DFT results

Within DFT-LDA, Mg₃Zn₂Se₅ (R3̄m) is found to have a volume per atom of 19.3 Å³ per atom.

CdI2-type HfS₂ (pressurized to 1.5 GPa) was studied in r²SCAN+D3(BJ), where its volume per atom equals 21.3 Å³ per atom.